Within DFT-PBEsol, Al6C3N2 (space group R-3m, No. 166) (ε_[1-100] = -1%, uniaxial) is found to have an E_strain of 0.920 meV per atom and a uniaxial normal stress (compression negative) of -2.448 GPa.

Within r2SCAN+rVV10, GaZnAg2Y4 (space group R-3m, No. 166) is found to have an enthalpy of formation of -0.4 eV atom⁻¹.